Calculated properties

Formula, Space group, Theory, Phonon-corrected volume V at 300 K from the r2SCAN meta-GGA [A^3/atom]
Os2TiAl, Fm-3m, "r²SCAN, at 300 K with vibrations", 14.18